First-principles data

SnInCu2Sb2 (R3m), cell parameters taken from Au2InSnSb2 by PET-OMat-S (machine-learned potential) => lowest Γ-point phonon frequency excluding acoustic modes (imaginary reported as negative) 37.54 cm-1
Ru3W (Pm-3m) by r²SCAN => lowest Γ-point phonon frequency excluding acoustic modes (imaginary reported as negative) 113.7 cm-1, electron-phonon interaction constant lambda 0.682, electronic MFP λ_e (T = 300 K) 6.793 nm
Nb2SrPb3O9 (P-3m1) by r²SCAN => lowest Γ-point phonon frequency excluding acoustic modes (imaginary reported as negative) -137.3 cm-1
2H-Si, +0.5% uniaxial deformation along [0001] by PBEsol => lowest Γ-point phonon frequency excluding acoustic modes (imaginary reported as negative) 96.08 cm-1, mean κ_lat (T = 300 K) 101.2 W m⁻¹ K⁻¹, κ_L (⊥ c, 300 K) 104.5 W m⁻¹ K⁻¹, lattice thermal conductivity in the c direction at 300 K 94.51 W m⁻¹ K⁻¹, mean κ_lat of the monoisotopic crystal at T = 300 K 106.0 W m⁻¹ K⁻¹ [expt.: unstrained Si (Fd-3m): thermal conductivity 150 W/(m K) (bulk); unstrained Si (cubic, Fd-3m): thermal conductivity 1.56 W/(cm K), or 156 W/(m K); unstrained Si (diamond, Fd-3m): thermal conductivity 1.48 W/(cm K) (300 K)]
CuK4TlO2S (P4/mmm) by r²SCAN => lowest Γ-point phonon frequency excluding acoustic modes (imaginary reported as negative) -43.61 cm-1
Li6NBr3 (P-3m1) by PBEsol => lowest Γ-point phonon frequency excluding acoustic modes (imaginary reported as negative) 57.39 cm-1
Al4S4TeSe (Cm), -4.5% biaxial strain in the (100) plane by r2SCAN+D3(BJ) => lowest Γ-point phonon frequency excluding acoustic modes (imaginary reported as negative) 39.82 cm-1
Bi2TiZr3P2 (P3m1) by r²SCAN => lowest Γ-point phonon frequency excluding acoustic modes (imaginary reported as negative) 70.34 cm-1